BiSbTe3 in R3m, no. 160, ultrathin sheet, 3L / PBEsol+D3(BJ) / VBM depth below vacuum 4.6 eV
zinc-blende Sn0.5Ge0.5(110) surface, d_slab = 8.8 Å, hydrogen termination / GGA-PBEsol / VBM depth below vacuum 4.5 eV
PbCd4Se5(100) surface in Imm2, no. 44, thickness t = 4.4 Å / GGA-PBE / VBM depth below vacuum 5.7 eV
Ge5Si2C(11-20) surface in P3m1, no. 156, thickness t = 9.4 Å / GGA-PBE / VBM depth below vacuum 4.5 eV